| Compound | System | Functional | Remark | Static dielectric tensor component ε11 = ε22 at constant strain (3 ∥ c) | Clamped static relative permittivity along the c axis |
|---|---|---|---|---|---|
| wurtzite GaN with Li on 2.08% of the cation sites and Hf on 4.17% of the cation sites | stress-free, one quasi-random Ga45Hf2LiN48 cell | r2SCAN meta-GGA | not checked against measurements | 9.86 | 11.12 |
| wurtzite GaN with Ca on 8.33% of the cation sites and Ge on 8.33% of the cation sites | stress-free, one quasi-random Ga40Ca4Ge4N48 cell | r²SCAN+rVV10 | not checked against measurements | 10.08 | 11.08 |
| wurtzite-structure ZnO with 25% of its cation sites occupied by Be | (0001) film at 0% biaxial strain, one quasi-random Zn36Be12O48 cell | r²SCAN+rVV10 | not checked against measurements | 8.55 | 9.70 |
| wurtzite AlN co-doped with Mg (25% of cation sites) and Ta (12.5% of cation sites) | (0001) film at +2% biaxial strain, one quasi-random Al30Mg12Ta6N48 cell | r²SCAN+rVV10 | not checked against measurements | 9.19 | 12.32 |
| wurtzite GaN co-doped with Be (8.33% of cation sites) and Si (8.33% of cation sites) | stress-free, one quasi-random Ga40Be4Si4N48 cell | r²SCAN+rVV10 | not checked against measurements | 9.68 | 10.90 |
| wurtzite AlN co-doped with Sr (4.17% of cation sites) and Si (4.17% of cation sites) | stress-free, one quasi-random Al44Sr2Si2N48 cell | DFT (PBEsol) | - | 8.73 | 10.90 |
| wurtzite GaN co-doped with Be (4.17% of cation sites) and Ti (4.17% of cation sites) | stress-free, one quasi-random Ga44Be2Ti2N48 cell | HSE06 hybrid DFT | not checked against measurements | 9.68 | 10.93 |
| wurtzite GaN with Mg on 25% of the cation sites and Si on 25% of the cation sites | stress-free, one quasi-random Ga24Mg12Si12N48 cell | r²SCAN+rVV10 | not checked against measurements | 9.35 | 10.21 |